Crystal & System & Functional & Computed minimum vertical band gap [eV] \\
\hline
Ga4TeSeS2 & two-dimensional crystal, +4% in-plane biaxial strain & PBE0@PBE & 2.744 \\